Computed values

| Formula | Space group | System | Method | Result |
|---|---|---|---|---|
| Ca$_{2}$GeO$_{4}$ | P2$_{1}$/c | - | GGA-PBEsol | calculated band gap E$_{g}$ 3.67 eV |
| PdNiCuSn | Pmmm | - | optB86b-vdW | electronic density of states near the Fermi level (within about 0.2 eV) 0.439 states/eV per atom; mean Fermi velocity ⟨v$_{F}$⟩ 5.821 10⁵ m/s |
| FeCo$_{3}$Ni$_{3}$ | R3m | - | MACE-MPA-0 (machine-learned potential) | atomic volume 11.1 Å3/atom |
| WMo$_{2}$SnSe$_{8}$ | P3m1 | on the lattice of WMo2VSe8 | r²SCAN+D3(BJ) | electronic density of states near the Fermi level (within about 0.4 eV) 0.186 states/eV per atom |
| FeCoPt$_{4}$Ni$_{4}$ | P4mm | - | r²SCAN | unit-cell edge length a 2.700 Å; c 17.59 Å; theoretical density 14.63 g/cc; average nearest-neighbour interatomic distance 2.572 Å |
| Zr$_{2}$Ti$_{5}$C$_{3}$N$_{4}$ | R3m | +2.4% biaxial strain in the (0001) plane | PET-OMat-S (machine-learned potential) | atomic volume 11.0 Å3/atom |
| LaBiAl$_{2}$O$_{6}$ | P-3m1 | - | r²SCAN | electron effective mass m* 0.48 m_0 |
| Ba$_{4}$Fe | Pm-3m | - | r²SCAN+SOC | electronic density of states near the Fermi level (within about 0.2 eV) 0.725 states/eV per atom; highest spin moment of any atom 2.920 Bohr magnetons; max. abs. orbital moment on a single atom 0.033 Bohr magnetons |
| H$_{8}$P$_{2}$ClF | F-43m | - | HSE | calculated band gap E$_{g}$ 6.25 eV |
| YRhP | I4$_{1}$md | - | PET-OMat-S (machine-learned potential) | G$_{VRH}$ 34.52 GPa; Young's modulus E in the Hill approximation 95.48 GPa; elastic tensor component C$_{11}$ 164.6 GPa; elastic tensor component C$_{12}$ 96.80 GPa; elastic tensor component C$_{13}$ 132.6 GPa; elastic tensor component C$_{33}$ 213.9 GPa |
| Zn$_{6}$S$_{2}$Te$_{3}$Se | P1 | at 4 GPa | r²SCANh | calculated smallest direct gap 2.481 eV |
| zinc-blende SiSn | - | +1.5% biaxial strain in the (111) plane, other dimensions held | HSE | calculated band gap E$_{g}$ 0.85 eV |